Calculated properties

At the HSE06 hybrid DFT level, the point defect Pd_Zr in polar orthorhombic ZrO2 shows a free-to-bound emission linewidth at 300 K (electron capture in charge state -1) of 0.69 eV.
According to HSE06 hybrid DFT, the point defect Mo_Al in wurtzite AlN has an emission FWHM at 300 K for hole capture in charge state 0 of 0.63 eV.
At the HSE06 hybrid DFT level, B on Se's site in 2H-MoSe2 (P63/mmc) shows a free-to-bound emission linewidth at 300 K (electron capture in charge state 0) of 0.18 eV.
At the DD-RSH-CAM level, the point defect K_Hf in HfO2 (#29) (remark: a charge may not be stable) shows a free-to-bound emission linewidth at 300 K (electron capture in charge state -2) of 0.85 eV.
According to HSE06 hybrid DFT, Ir on Si's site in beta-Si3N4 (P63/m) has a free-to-bound emission linewidth at 300 K (electron capture in charge state 0) of 0.67 eV.
At the HSE06 hybrid DFT level, the point defect Ti_Ga in GaAl7N8 (#8) (an ordered alloy) (remark: this method missed its lab check on levels) shows an emission FWHM at 300 K for hole capture in charge state 0 of 0.66 eV.
According to HSE06 hybrid DFT, the point defect N_i in bixbyite Y2O3 (remark: a lower state may be missing; this method missed its lab check on levels) has an emission FWHM at 300 K for hole capture in charge state -1 of 0.83 eV.
According to HSE06 hybrid DFT, the point defect Ru_Ti in anatase TiO2 (#141) has an emission FWHM at 300 K for hole capture in charge state 0 of 0.63 eV.